Calculated properties

With r2SCAN, we obtain for the (10-11) surface of AlRuO3 (space group R32) a surface energy of 2.13 J/m2. With r2SCAN+U, we obtain for Mg3NiO4 (space group P4/m) a largest atomic moment of 1.60 μB, a magnetisation of 0.00 T and a lead of parallel spins over the best other order of -68 meV per magnetic atom. With r2SCAN, we obtain for CaMn2AsN (space group Cmcm) a bulk modulus of 74 GPa. Calculations on Ta3Au(10-10) surface (space group R-3m) with r2SCAN yield a surface energy of 2.42 J/m2. With r2SCAN, we obtain for LiNi3O4 (space group Pm-3m) a density of 6.06 g/cm³, an energy above competing phases of 75 meV/atom, a cohesive energy of 4.65 eV/atom and a states at Fermi level of 0.28 per eV per atom. Calculations on SrCoN (space group P42/mmc) with r2SCAN yield a formation energy of -0.58 eV/atom. Calculations on CdTeI6 (space group R3) with r2SCAN+rVV10 yield a volume of 39.5 Å³/atom. With r2SCAN, we obtain for BaSc2O (space group Pm) a shear modulus of 20 GPa and a Young's modulus of 49 GPa.